Simulation summary

HfNiSi<sub>2</sub>V (space group I-4m2, tetragonal)
functional: PBE
mean density of states in a window of roughly ±0.2 eV centred on E<sub>F</sub>: 0.922 states/eV per atom

hexagonal PtSn
functional: PBE
mean density of states in a window of roughly ±0.2 eV centred on E<sub>F</sub>: 0.362 states/eV per atom
average v<sub>F</sub>: 9.744 10⁵ m/s

LaO (lanthanum monoxide) (space group Fm-3m, cubic), (110) face, 7.2 Å film
functional: PBEsol
mean density of states in a window of roughly ±0.2 eV centred on E<sub>F</sub>: 0.784 states/eV per atom

PdNi, (100) film, about 13 Å thick ({111} on the underlying cubic axes), with Au for the outermost Pd
functional: LDA (VWN)
mean density of states in a window of roughly ±0.2 eV centred on E<sub>F</sub>: 1.526 states/eV per atom
spin polarization around the Fermi energy: -72.29 %
largest single-site spin moment (m<sub>max</sub>): 0.792 μB

Fe<sub>3</sub>Ge<sub>2</sub> (space group P-6m2, hexagonal)
functional: r²SCAN
mean density of states in a window of roughly ±0.2 eV centred on E<sub>F</sub>: 0.535 states/eV per atom
spin polarization around the Fermi energy: -33.75 %
largest single-site spin moment (m<sub>max</sub>): 2.544 μB

MoSi (001) surface (space group P2<sub>1</sub>3, cubic), 4.8 Å film
functional: PBEsol
mean density of states in a window of roughly ±0.2 eV centred on E<sub>F</sub>: 0.684 states/eV per atom

W2Mo (space group I4/mmm), (001) surface, 14.2 Å film
functional: PW91
mean density of states in a window of roughly ±0.2 eV centred on E<sub>F</sub>: 0.810 states/eV per atom

L12 Ni3Fe (space group Pm-3m), (111) surface, 4.0 Å film
functional: PBE
mean density of states in a window of roughly ±0.2 eV centred on E<sub>F</sub>: 1.083 states/eV per atom
largest single-site spin moment (m<sub>max</sub>): 2.860 μB

Cr2GaC MAX phase (space group P63/mmc), (10-10) surface, 7.4 Å film
functional: PBEsol
mean density of states in a window of roughly ±0.2 eV centred on E<sub>F</sub>: 0.868 states/eV per atom
spin polarization around the Fermi energy: 2.85 %
largest single-site spin moment (m<sub>max</sub>): 1.858 μB

Fe<sub>3</sub>NiP<sub>2</sub> (100) surface (space group Pmn2<sub>1</sub>, orthorhombic), 7.0 Å film
functional: r²SCAN
mean density of states in a window of roughly ±0.2 eV centred on E<sub>F</sub>: 0.575 states/eV per atom
spin polarization around the Fermi energy: -17.86 %
largest single-site spin moment (m<sub>max</sub>): 2.737 μB

rock-salt titanium nitride (space group Fm-3m, cubic)
functional: PBE
mean density of states in a window of roughly ±0.2 eV centred on E<sub>F</sub>: 0.406 states/eV per atom
average v<sub>F</sub>: 7.271 10⁵ m/s

C<sub>2</sub>TaZr (space group R-3m, rhombohedral)
functional: LDA
mean density of states in a window of roughly ±0.2 eV centred on E<sub>F</sub>: 0.285 states/eV per atom
average v<sub>F</sub>: 7.187 10⁵ m/s

CHf<sub>2</sub>N (10-10) surface (space group P-3m1, trigonal), 8.2 Å film
functional: LDA
mean density of states in a window of roughly ±0.2 eV centred on E<sub>F</sub>: 0.601 states/eV per atom

AgLi<sub>2</sub>Sn<sub>2</sub> (001) surface (space group I4<sub>1</sub>/amd, tetragonal), 14.9 Å film
functional: PBE+D3(BJ)
mean density of states in a window of roughly ±0.2 eV centred on E<sub>F</sub>: 0.424 states/eV per atom

Pd (space group Fm-3m), (110) surface, 7.0 Å film
functional: revPBE
mean density of states in a window of roughly ±0.2 eV centred on E<sub>F</sub>: 2.294 states/eV per atom

TiSi (titanium monosilicide), (110)-cut slab, about 7 Å thick, with Ge for the outermost Si
functional: PBE
mean density of states in a window of roughly ±0.2 eV centred on E<sub>F</sub>: 0.865 states/eV per atom

orthorhombic PtSi (space group Pnma), (100) surface, 11.3 Å film
functional: optB88-vdW
mean density of states in a window of roughly ±0.2 eV centred on E<sub>F</sub>: 0.293 states/eV per atom

MoGe<sub>2</sub> (molybdenum digermanide), (001)-cut slab, about 8 Å thick, with Al for the outermost Ge
functional: r²SCAN
mean density of states in a window of roughly ±0.2 eV centred on E<sub>F</sub>: 0.716 states/eV per atom

CuSe (copper(II) selenide) (space group P4/nmm, tetragonal)
functional: LDA (VWN)
mean density of states in a window of roughly ±0.2 eV centred on E<sub>F</sub>: 0.667 states/eV per atom
average v<sub>F</sub>: 4.831 10⁵ m/s

δ′-dititanium nitride (001) surface, 13.2 Å film
functional: PBE
mean density of states in a window of roughly ±0.2 eV centred on E<sub>F</sub>: 0.577 states/eV per atom

hexagonal close-packed rhodium (10-11) surface, 10.4 Å film
functional: optB88-vdW
mean density of states in a window of roughly ±0.2 eV centred on E<sub>F</sub>: 1.772 states/eV per atom

bcc potassium
functional: r²SCAN
mean density of states in a window of roughly ±0.2 eV centred on E<sub>F</sub>: 0.685 states/eV per atom
average v<sub>F</sub>: 9.033 10⁵ m/s

Al<sub>2</sub>CoNi (110) surface (space group P4/mmm, tetragonal), 6.0 Å film
functional: PBEsol
mean density of states in a window of roughly ±0.2 eV centred on E<sub>F</sub>: 0.677 states/eV per atom

MgPb (space group C2/m, monoclinic)
functional: LDA
mean density of states in a window of roughly ±0.2 eV centred on E<sub>F</sub>: 0.426 states/eV per atom
average v<sub>F</sub>: 9.463 10⁵ m/s

NbP<sub>3</sub>Ta<sub>2</sub> (010) surface (space group Amm2, orthorhombic), 6.6 Å film
functional: PBEsol
remark: doubtful: the cells may differ in a second way, such as a distortion that only some of them made, so their differences needn't come from the stated change
mean density of states in a window of roughly ±0.2 eV centred on E<sub>F</sub>: 0.569 states/eV per atom

AgCu<sub>2</sub>Ni (010) surface (space group P2<sub>1</sub>/m, monoclinic), 5.3 Å film
functional: PBE
remark: doubtful
mean density of states in a window of roughly ±0.2 eV centred on E<sub>F</sub>: 0.544 states/eV per atom

2H-tantalum disulfide, atomically thin sheet, 2 layers
functional: LDA (VWN)
mean density of states in a window of roughly ±0.2 eV centred on E<sub>F</sub>: 0.754 states/eV per atom

Pd<sub>2</sub>Pt<sub>3</sub> (10-11) surface (space group R-3m, rhombohedral), 7.1 Å film
functional: PBEsol
mean density of states in a window of roughly ±0.2 eV centred on E<sub>F</sub>: 1.814 states/eV per atom

GeSi4C (space group P3m1)
functional: LDA
mean density of states in a window of roughly ±0.2 eV centred on E<sub>F</sub>: 0.142 states/eV per atom

ordered Ta<sub>0.5</sub>Nb<sub>0.5</sub>Se<sub>4</sub> (100) surface (space group P422, tetragonal), 12.0 Å film
functional: PBE
mean density of states in a window of roughly ±0.2 eV centred on E<sub>F</sub>: 0.420 states/eV per atom

Mo<sub>5</sub>W (100) surface (space group C2/m, monoclinic), 15.4 Å film
functional: PBEsol
mean density of states in a window of roughly ±0.2 eV centred on E<sub>F</sub>: 0.662 states/eV per atom

Ni<sub>3</sub>Sb<sub>2</sub>Sn<sub>2</sub> (001) surface (space group C2/m, monoclinic), 15.3 Å film
functional: LDA
mean density of states in a window of roughly ±0.2 eV centred on E<sub>F</sub>: 0.501 states/eV per atom